Simulation summary

According to r2SCAN+rVV10, orthorhombic Sr3Pd2Bi3 [Cmcm, no. 63] has a net magnetic moment μ of 0.0 μB/atom. At the r2SCAN level, cotunnite-type titanium dioxide shows a net magnetic moment μ of 0.0 μB/atom. According to r2SCAN+rVV10, In2PbSe [I-42d] has a net magnetic moment μ of 0.0 μB/atom. At the r2SCAN+rVV10 level, orthorhombic Cu2SiTe2Se [Imm2, no. 44] shows a net magnetic moment μ of 0.0 μB/atom. According to PBEsol, orthorhombic LaNiAg [Cmcm, no. 63] has a net magnetic moment μ of 0.0 μB/atom. At the r2SCAN level, tetragonal LaCoNiAs2 [I-4m2, no. 119] shows a net magnetic moment μ of 0.0 μB/atom. At the r2SCAN+U level, monoclinic MnV4O12 [C2, no. 5] shows a net magnetic moment μ of 0.0 μB/atom. At the r2SCAN+U level, beta′-molybdenum(VI) oxide [P2_1/c, no. 14] shows a net magnetic moment μ of 0.0 μB/atom. At the r2SCAN+rVV10 level, tetragonal TlPr4Te3 [I4/mmm, no. 139] (remark: 4f moments left out) shows a net magnetic moment μ of 0.0 μB/atom. According to r2SCAN, tetragonal RbAu3Sn4 [P4/mmm, no. 123] has a net magnetic moment μ of 0.0 μB/atom. At the r2SCAN+rVV10 level, Fe5B2 [Cmmm] shows a net magnetic moment μ of 1.7 μB/atom. At the r2SCAN+rVV10 level, monoclinic CuPt2Se4 [P2/m, no. 10] shows a net magnetic moment μ of 0.0 μB/atom. At the r2SCAN+rVV10 level, Sb3OS3 [P63/m] shows a net magnetic moment μ of 0.0 μB/atom. At the r2SCAN level, orthorhombic Cr3B4 [Immm, no. 71] shows a net magnetic moment μ of 0.0 μB/atom. According to r2SCAN+U, trigonal FeAs2O6 [P-31m, no. 162] has a net magnetic moment μ of 0.0 μB/atom. At the r2SCAN level, triclinic Na3LiTeO5 [P-1, no. 2] shows a net magnetic moment μ of 0.0 μB/atom. At the r2SCAN+rVV10 level, rhombohedral ZnIn2SnO6 [R3, no. 146] shows a net magnetic moment μ of 0.0 μB/atom. At the HSEsol level, tetragonal Sr2OTe [P4/nmm, no. 129] shows a net magnetic moment μ of 0.0 μB/atom. According to HSE06+D3, TiGeTe4 [Cmc21] has a net magnetic moment μ of 0.0 μB/atom. At the HSE06 level, Cs2Pd3Se4 [Fmmm] shows a net magnetic moment μ of 0.0 μB/atom. At the r2SCAN+rVV10 level, monoclinic TlBSe3 [Cc, no. 9] shows a net magnetic moment μ of 0.0 μB/atom. According to r2SCAN, tetragonal LuMgPb [I4/mmm, no. 139] has a net magnetic moment μ of 0.0 μB/atom. According to r2SCAN, tetragonal CuMgInTe3 [I-42d, no. 122] has a net magnetic moment μ of 0.0 μB/atom. According to r2SCAN+rVV10, Hg2Cd2ZnSe5 [I-4m2] has a net magnetic moment μ of 0.0 μB/atom. According to r2SCAN+rVV10, cubic Zn3MnSe4 [P-43m, no. 215] has a net magnetic moment μ of 0.0 μB/atom. According to r2SCAN, hexagonal Lu5Si3 [P6_3/mcm, no. 193] has a net magnetic moment μ of 0.0 μB/atom. According to HSEsol, rhombohedral Ag3Se4Cl [R3m, no. 160] has a net magnetic moment μ of 0.0 μB/atom. According to r2SCAN+U, monoclinic GdNiO2 [C2/m, no. 12] has a net magnetic moment μ of 0.0 μB/atom. According to r2SCAN+rVV10, monoclinic Ag2HgGeSe2S2 [C2, no. 5] has a net magnetic moment μ of 0.0 μB/atom. According to HSE06, cubic Rb2InAlF6 [Fm-3m, no. 225] has a net magnetic moment μ of 0.0 μB/atom. According to r2SCAN, PrP5 [P21/m] (remark: 4f moments left out) has a net magnetic moment μ of 0.0 μB/atom. At the r2SCAN level, monoclinic Sr4SnN4 [P2_1/c, no. 14] shows a net magnetic moment μ of 0.0 μB/atom.